- orthorhombic GeSe, Br_Se, 1 of 16 replaced: r2SCAN+rVV10 (remark: doubtful) substitution energy 0.50 eV
- CuSe2Cl (P21/c), sheet, 3 layers: PBEsol+D3 valence band maximum below the vacuum level 5.56 eV
- W3GeSi5 (Fmm2): HISS density of states within about 0.4 eV of the Fermi energy 0.067 states/eV per atom
- Rb2NbO3F, (100) thin film, ~10 Å thick: HSEsol computed minimum direct energy gap 2.522 eV
- Zr3Ge (P1), neutral Zr_Ge, 32-atom supercell, Zr-rich conditions: HSE06 (remark: doubtful: it includes the strain energy of another functional's geometry) formation energy E_f 1.07 eV
- Si2Te (Cmcm), atomically thin sheet, 2-layer: LDA computed band-gap energy 0.00 eV
- W (Pm-3n), Pd substituting for W (12-fold site), 1 in 32: r2SCAN-L (remark: doubtful: it includes the strain energy of another functional's geometry) substitution energy 0.56 eV
- RbSb (P2_12_12_1), Bi_Sb (7-fold site), 1 of 16 replaced: r2SCAN+rVV10 computed largest energy gap near the Fermi level 0.791 eV, computed energy gap between occupied and unoccupied states 0.791 eV [expt.: undoped RbSb (P212121): band gap = 0.88 eV]